Within PBE0-D3(BJ)//ωB97X-D3(BJ), cleavage of the BCl–PH₃ bond in gas-phase BCl(PH₃) (remark: not checked against measurements; a ground state's spin is unsure; the neutral has a lower form) is found to have a bond dissociation energy at 0 K of 0.10 eV.

Within transition-state theory on RPBE with PBEsol's prefactor, a single Co adatom on Mn-substituted Ru(0001) (Mn in 1/4 of the top layer) (remark: not checked against measurements; the added element's arrangement is assumed) is found to have a jump rate per path along the easiest diffusion direction at 25 °C of 110000 s⁻¹, a jump rate per path along the easiest diffusion direction at 100 °C of 3.6e+06 s⁻¹, a jump rate per path along the easiest diffusion direction at 250 °C of 2e+08 s⁻¹ and a jump rate per path along the easiest diffusion direction at 400 °C of 1.8e+09 s⁻¹.

Within CCSD(T)//ωB97X-D3(BJ), the gas-phase dissociation CH2Cl2 → CHCl2 + H (remark: not checked against measurements) is found to have a bond dissociation energy at 0 K of 4.07 eV.

HfCl₄ adsorbed at the bare (0001) face of β-Si₃N₄ (adsorbed as the whole molecule, 0.67 per square nanometre) was studied in RPA@PBEsol//r²SCAN+rVV10 (remark: not checked against measurements; partly dissociated, with a bond stretched by over 18%; the surface is metastable, as it has a lower form), where its adsorption energy, negative when adsorption is favourable equals -5.72 eV.

CH₂C(O)CHCO* dissociation into CH₂C(CH)O* and CO* on Rh(111) was studied in optB88-vdW//rev-vdW-DF2 (remark: the same calculation in rev-vdW-DF2 missed its lab check), where its activation barrier relative to the adsorbed reactant equals 0.81 eV.

tetragonal (P42/nmc) Hf₀.₇₅Zr₀.₂₅O₂ with uncompensated O vacancies on 3.12% of the O sites (zero pressure, one Hf₂₄Zr₈O₆₂ SQS) was studied in r²SCAN+rVV10 (remark: not checked against measurements), where its arithmetic mean of the Voigt and Reuss bulk moduli equals 202 GPa and its Hill average of the shear modulus, μ_H equals 69 GPa.

An O vacancy (charge +1; the missing O was bonded to 3 Ga; nearest metals Ga at 1.7 Å, Ga at 2.0 Å, Ga at 2.3 Å, Ga at 3.1 Å and Ga at 3.2 Å) in amorphous Ga₂O₃ (a-Ga₂O₃) was studied in hybrid DFT (HSE06) (remark: not checked against measurements; a learned potential made the glass), where its energy with respect to the mean of the two adjacent charge states (positive means this state is never stable) equals 1.03 eV.

Within r²SCAN on HSE06 geometries, a W dopant on a Hf site (W(Hf)) in monoclinic hafnium oxide (#14) (charge 0, spin 1, about C1 symmetry, nucleus: O with 1 W at 2.13 Å and 3 Hf at 2.14 to 2.25 Å, 2.13 Å from the atom with the most spin) (remark: in a test radical the isotropic part was over 25% off the all-electron value) is found to have a ¹⁷O isotropic hyperfine coupling constant of -3.51 MHz and an axial component of the ¹⁷O hyperfine tensor, (A∥ − A_iso)/2 of -2.55 MHz.

the gas-phase dissociation SrMe → Sr + CH3 was studied in CCSD(T)//ωB97X-D3(BJ) (remark: not checked against measurements), where its bond dissociation energy at 0 K equals 1.33 eV.

CH₃C(CH₂)N* dissociation into CH₃CN* and CH₂* on Cu(111) was studied in r²SCAN+rVV10//rev-vdW-DF2 (remark: not checked against measurements), where its ΔE_rxn (species adsorbed separately) equals 1.14 eV.

Within optB88-vdW//rev-vdW-DF2, an adlayer of MoCp on Si-terminated hexagonal MoSi2(10-11) (slab cell with a surface area of 1.78 nm²) (remark: not checked against measurements; the surface itself rearranges; may be far too high, as forms that rebuild the surface were set aside) is found to have an E_form per adsorbate (mean, 3.9 nm⁻², reference states Mo(s), CH₄(g), H₂(g)) of 4.69 eV.

Within DFT (r2SCAN), an O atom (bonded to 4 In at 2.08 to 2.28 Å) in amorphous 3:1:2 indium-gallium-zinc oxide (defect-free, melt-quenched sample 5) (remark: such values missed their lab check; a learned potential made the glass) is found to have a C_Q (e²qQ/h) of ¹⁷O of 2.82 MHz and an electric-field-gradient (EFG) asymmetry η of 0.46.